{"compound": "MgBi2O6", "space_group": "P42/mnm", "system": "Nb substituting for Mg, 1 in 4", "method": "r²SCAN", "remark": "doubtful", "cell spin magnetic moment [μ_B]": 0.000, "highest spin moment of any atom [μ_B]": 0.000}
{"compound": "stannite copper cadmium tin sulfide", "system": "titanium substituting for cadmium, substituted fraction x = 1/4", "method": "WC", "remark": "doubtful", "cell spin magnetic moment [μ_B]": 0.327, "highest spin moment of any atom [μ_B]": 0.136}
{"compound": "tetragonal InCuFe2Se4", "space_group": "#121", "system": "mercury substituting for indium, substituted fraction x = 1/4", "method": "r²SCAN", "remark": "doubtful", "cell spin magnetic moment [μ_B]": 0.000, "highest spin moment of any atom [μ_B]": 3.355}
{"compound": "antiferrodistortive strontium titanate", "system": "tantalum substituting for strontium, substituted fraction x = 1/8", "method": "r²SCAN+rVV10", "cell spin magnetic moment [μ_B]": 3}
{"compound": "orthorhombic Ga5AlN6", "space_group": "#25", "system": "mercury substituting for gallium (site 1 of 3), substituted fraction x = 1/20", "method": "GGA-PBEsol", "remark": "doubtful: the moment doesn't fit the electron count, so bands are partly filled on this k-mesh", "cell spin magnetic moment [μ_B]": 0.697, "highest spin moment of any atom [μ_B]": 0.135}
{"compound": "monoclinic ZrV2SnSe8", "space_group": "#10", "system": "hafnium substituting for vanadium (site 1 of 2), substituted fraction x = 1/4", "method": "HSEsol", "cell spin magnetic moment [μ_B]": 3.361, "highest spin moment of any atom [μ_B]": 1.876}
{"compound": "tetragonal AgVF6", "space_group": "#132", "system": "neutral vacant fluorine site (site 2 of 2), 32 atoms/cell", "method": "r²SCAN", "cell spin magnetic moment [μ_B]": 1, "highest spin moment of any atom [μ_B]": 0.732}
{"compound": "monoclinic Ag5Hg4P8Cl5", "space_group": "#12", "system": "neutral vacant silver site (3-fold site), 44 atoms/cell", "method": "B1WC", "remark": "doubtful: the k-mesh, or the interpolation on it, may be too coarse", "cell spin magnetic moment [μ_B]": 1, "highest spin moment of any atom [μ_B]": 0.091}
{"compound": "tetragonal CdInAlSe4", "space_group": "#82", "system": "chlorine substituting for selenium, substituted fraction x = 1/20", "method": "HSE06", "remark": "doubtful", "cell spin magnetic moment [μ_B]": 1}
{"compound": "γ-indium monoselenide", "space_group": "#160", "system": "vanadium substituting for selenium (site 1 of 2), substituted fraction x = 1/14", "method": "rVV10", "cell spin magnetic moment [μ_B]": 2.997, "highest spin moment of any atom [μ_B]": 2.423}
{"compound": "trigonal NaSrRhF6", "space_group": "#149", "system": "neutral interstitial copper atom, 27 atoms/cell", "method": "r²SCAN", "cell spin magnetic moment [μ_B]": 1, "highest spin moment of any atom [μ_B]": 0.476}
{"compound": "Hf4ZrSSe9", "space_group": "P3m1", "system": "neutral H interstitial, 45-atom cell", "method": "r²SCAN+D3(BJ)-ATM", "remark": "doubtful", "cell spin magnetic moment [μ_B]": 0.469, "highest spin moment of any atom [μ_B]": 0.060}
{"compound": "tetragonal Li4NpO5", "space_group": "#87", "system": "neutral vacant oxygen site (next to 5 Li and 1 Np), 30 atoms/cell", "method": "EV93", "cell spin magnetic moment [μ_B]": 5, "highest spin moment of any atom [μ_B]": 2.379}
{"compound": "tetragonal Sr2SnO4 (strontium orthostannate)", "space_group": "#138", "system": "iridium substituting for tin, substituted fraction x = 1/4", "method": "TASK", "cell spin magnetic moment [μ_B]": 1, "highest spin moment of any atom [μ_B]": 0.695}
{"compound": "monoclinic VB2F8", "space_group": "#12", "system": "neutral interstitial copper atom, 33 atoms/cell", "method": "rVV10", "cell spin magnetic moment [μ_B]": 10, "highest spin moment of any atom [μ_B]": 2.572}
{"compound": "beta-sodium azide", "system": "carbon substituting for nitrogen (4-fold site), substituted fraction x = 1/39", "method": "r²SCAN", "cell spin magnetic moment [μ_B]": 1, "highest spin moment of any atom [μ_B]": 0.277}